DFT results

LDA predicts that Na6SbAsO8 (space group P23) (remark: doubtful: it includes the strain energy of another functional's geometry) has a ΔE$_{f}$ of -1.80 eV/atom.
PBEsol gives Sr2ZrRuO6 (space group I4/m) (-1% biaxial strain in the (001) plane) a N(E) within ~0.2 eV of E$_{F}$ of 0.258 states/eV per atom, a spin polarisation of the electronic states near the Fermi level of -94.20 %, a largest atomic spin magnetic moment of 1.052 μ_B, an E$_{strain}$ of 2.876 meV per atom and a mean in-plane normal stress in the tension-positive convention of -3.370 GPa.